DFT results

(112) FeB-type TiB surface / r²SCAN / specific surface energy 3.31 J/m^2
orthorhombic V<sub>5</sub>B<sub>6</sub> in Cmmm, compare: mixture / RPBE / volume V from the Hammer–Hansen–Nørskov functional (RPBE) 8.89 A^3/atom / RPBE formation energy -0.821 eV per atom
(20-1) monoclinic IrY<sub>2</sub>Ge<sub>2</sub> surface in C2/m / r²SCAN / specific surface energy 1.00 J/m^2
Ag2HgGeTe2Se2 in C2 / r²SCAN / electronic dielectric permittivity ε<sub>el</sub> (r2SCAN meta-GGA) 12.63
rhombohedral CoCl<sub>2</sub>O<sub>8</sub> in R-3 / HSE / calculated VBM–CBM gap 4.91 eV
monoclinic TiPb<sub>3</sub>O<sub>5</sub> in P2<sub>1</sub> / r2SCAN with spin-orbit coupling / r2SCAN spin splitting at the valence band maximum 8 meV / linear-in-k spin-splitting parameter of the valence band edge from r²SCAN 0.17 eV Å / relative weight of the Rashba component in the r2SCAN valence-band-edge spin texture 18 % / fraction of the valence-band-edge spin texture along a single axis (r2SCAN) 100 % / overall uniaxial spin fraction at the valence band maximum in r²SCAN 100 %
2H-CuScO2 in P63/mmc, (21-30) surface / r²SCAN / specific surface energy 1.11 J/m^2
VSi in R-3m / r²SCAN / calculated VBM–CBM gap 0.00 eV
trigonal IrIn<sub>2</sub>O<sub>6</sub> in P321 / r²SCAN / elastic shear modulus 61 GPa / Young's modulus E 164 GPa
orthorhombic Zn<sub>2</sub>Cd<sub>3</sub>Se<sub>4</sub>S in Imm2 / r2SCAN+rVV10 / ΔE<sub>f</sub> -0.77 eV per atom
Na2ZnSnSe4 in I-4, (100) surface / r²SCAN / ionization potential 6.07 eV
rhombohedral Sn<sub>2</sub>BaP<sub>2</sub> in R-3m / r2SCAN+rVV10 / mass per unit volume 5.29 g/cm^3 / energy above the convex hull of competing phases 5 meV atom⁻¹ / crystal binding energy relative to isolated atoms 3.85 eV per atom